First-principles data

Task: estimate the ωB97M-V//ωB97X-D3(BJ) result for the gas-phase dissociative ionization e⁻ + Hf(SiH3)(OMe)3 → Hf(OMe)3⁺ + SiH3 + 2 e⁻ (remark: not checked against measurements).
Answer: thermochemical reaction threshold ΔE(0 K) 8.90 eV